## titanium vanadium nickel silicide TiV2NiSi2 (R-3m, No. 166)
PET-OMat-S (machine-learned potential) results
remark: without LO-TO splitting
highest phonon wavenumber at q = 0 (without LO–TO splitting): 371 1/cm

## C6H2B2Cl2O4 (P-1, No. 2), under 2 GPa pressure
HSE06+D3 results
remark: without LO-TO splitting
highest phonon wavenumber at q = 0 (without LO–TO splitting): 3290 1/cm

## W-Ru-Co compound W2Ru5Co (Amm2, No. 38)
MACE-MPA-0 (machine-learned potential) results
remark: without LO-TO splitting
highest phonon wavenumber at q = 0 (without LO–TO splitting): 214 1/cm

## B6P3AsSb2 (P3m1, No. 156)
GGA-PBEsol results
remark: without LO-TO splitting
highest phonon wavenumber at q = 0 (without LO–TO splitting): 794 1/cm

## palladium indium tin antimonide Pd4In2SnSb (Pm, No. 6)
MACE-MPA-0 (machine-learned potential) results
remark: doubtful: it relaxed to a cell whose proportions differ from the given one's by over 8%; without LO-TO splitting
highest phonon wavenumber at q = 0 (without LO–TO splitting): 163 1/cm

## K2HfPoO6 (Fm-3m)
GGA-PBEsol results
remark: without LO-TO splitting
highest phonon wavenumber at q = 0 (without LO–TO splitting): 784 1/cm

## ordered In0.5Al0.5Se (R-3m, No. 166)
SevenNet-0 (machine-learned potential) results
remark: without LO-TO splitting
highest phonon wavenumber at q = 0 (without LO–TO splitting): 321 1/cm

## YbAs (Fm-3m)
GGA-PBEsol results
remark: without LO-TO splitting
highest phonon wavenumber at q = 0 (without LO–TO splitting): 174 1/cm

## CdAg2SiSSe3 (Cm, No. 8)
r²SCAN results
remark: without LO-TO splitting
highest phonon wavenumber at q = 0 (without LO–TO splitting): 472 1/cm

## lanthanum lutetium arsenide LaLu3As4 (Cmmm, No. 65)
PET-OMat-S (machine-learned potential) results
remark: without LO-TO splitting
highest phonon wavenumber at q = 0 (without LO–TO splitting): 194 1/cm

## K2Ca2SbBi (P4mm, No. 99)
DFT-LDA results
remark: without LO-TO splitting
highest phonon wavenumber at q = 0 (without LO–TO splitting): 206 1/cm

## Cd2PbSeTe2 (Cm, No. 8)
PET-OMAD-S (machine-learned potential) results
remark: without LO-TO splitting
highest phonon wavenumber at q = 0 (without LO–TO splitting): 182 1/cm

## cesium tantalum oxide Cs3TaO4 (I-42m, No. 121)
GGA-PBEsol results
remark: without LO-TO splitting
highest phonon wavenumber at q = 0 (without LO–TO splitting): 819 1/cm

## Be2GeSiBi4 (I-4, No. 82)
PET-OMat-S (machine-learned potential) results
remark: without LO-TO splitting
highest phonon wavenumber at q = 0 (without LO–TO splitting): 448 1/cm

## Ti-Co-Pt compound TiCo4Pt (F-43m, No. 216)
SevenNet-l3i5 (machine-learned potential) results
remark: without LO-TO splitting
highest phonon wavenumber at q = 0 (without LO–TO splitting): 362 1/cm

## ordered In0.8Al0.2Sb (R-3m, No. 166)
PET-MAD-S 1.6 (machine-learned potential) results
remark: without LO-TO splitting
highest phonon wavenumber at q = 0 (without LO–TO splitting): 182 1/cm

## CuZnInSe3 (Cm)
r²SCAN results
remark: without LO-TO splitting
highest phonon wavenumber at q = 0 (without LO–TO splitting): 228 1/cm

## nickel silicide Ni5Si2 (C2/c, No. 15)
GGA-PBEsol results
remark: doubtful: it relaxed to a cell whose proportions differ from the given one's by over 8%; without LO-TO splitting
highest phonon wavenumber at q = 0 (without LO–TO splitting): 422 1/cm

## Co-Ni-Ta-Ti compound Co6NiTa2Ti2 (P3m1, No. 156)
MACE-MPA-0 (machine-learned potential) results
remark: without LO-TO splitting
highest phonon wavenumber at q = 0 (without LO–TO splitting): 257 1/cm

## VTaCN (R-3m, No. 166)
SevenNet-0 (machine-learned potential) results
remark: without LO-TO splitting
highest phonon wavenumber at q = 0 (without LO–TO splitting): 535 1/cm

## La2AgAuIn4 (Amm2)
GGA-PBEsol results
remark: without LO-TO splitting
highest phonon wavenumber at q = 0 (without LO–TO splitting): 162 1/cm

## K2TeCl4Br2 (I4/mmm)
PET-MAD-S 1.6 (machine-learned potential) results
remark: without LO-TO splitting
highest phonon wavenumber at q = 0 (without LO–TO splitting): 281 1/cm

## Ca-Y-Ir-Ga compound CaYIr2Ga (Imm2, No. 44)
GGA-PBEsol results
remark: without LO-TO splitting
highest phonon wavenumber at q = 0 (without LO–TO splitting): 233 1/cm

## palladium tin antimonide Pd4SnSb (P4mm, No. 99)
HSE results
remark: without LO-TO splitting
highest phonon wavenumber at q = 0 (without LO–TO splitting): 205 1/cm

## Fe2Al3Ga (C2)
PET-OMat-S (machine-learned potential) results
remark: without LO-TO splitting
highest phonon wavenumber at q = 0 (without LO–TO splitting): 462 1/cm

## BaAg2SiO3Se (Cmm2)
GGA-PBEsol results
remark: without LO-TO splitting
highest phonon wavenumber at q = 0 (without LO–TO splitting): 930 1/cm

## Nb-Pt compound Nb2Pt (P4/nmm, No. 129)
GGA-PBEsol results
remark: without LO-TO splitting
highest phonon wavenumber at q = 0 (without LO–TO splitting): 248 1/cm

## CsNaMnH6 (F-43m)
MACE-MPA-0 (machine-learned potential) results
remark: without LO-TO splitting
highest phonon wavenumber at q = 0 (without LO–TO splitting): 1654 1/cm

## PbBa4SeI2 (P2/m, No. 10)
PET-OMat-S+D3(BJ) (machine-learned potential) results
remark: without LO-TO splitting
highest phonon wavenumber at q = 0 (without LO–TO splitting): 113 1/cm

## La-Au-Cd compound LaAu4Cd3 (P4/mmm, No. 123)
HSE results
remark: without LO-TO splitting
highest phonon wavenumber at q = 0 (without LO–TO splitting): 181 1/cm

## indium gallium scandium arsenide In4GaScAs6 (Pmm2, No. 25)
PET-OMAD-S (machine-learned potential) results
remark: without LO-TO splitting
highest phonon wavenumber at q = 0 (without LO–TO splitting): 274 1/cm

## lithium barium tin oxide Li2BaSnO4 (I-42m, No. 121)
MACE-MPA-0 (machine-learned potential) results
remark: without LO-TO splitting
highest phonon wavenumber at q = 0 (without LO–TO splitting): 595 1/cm